At the PBE0-D3(BJ) level, the gas-phase reaction Bi(OMe)3 + H2O → Bi(OH)(OMe)2 + MeOH shows a modulus of the imaginary harmonic frequency of the transition structure of 520 cm^-1, a length of the O-H bond being cleaved at the first-order saddle point of 1.313 Å, a length of the Bi-O bond being cleaved at the first-order saddle point of 2.295 Å, an O-H distance of the forming bond at the TS of 1.118 Å and a Bi-O distance of the forming bond at the TS of 2.303 Å.